DFT results

With HSE06+D3(BJ), we obtain for Mo2NbSnS8 [Amm2] (-0.8% uniaxial strain along [001]) a computed energy band gap of 0.00 eV.
With PBEsol, we obtain for orthorhombic Ru5Ir [Cmmm] a density of states within about 0.2 eV of the Fermi energy of 0.973 states/eV per atom.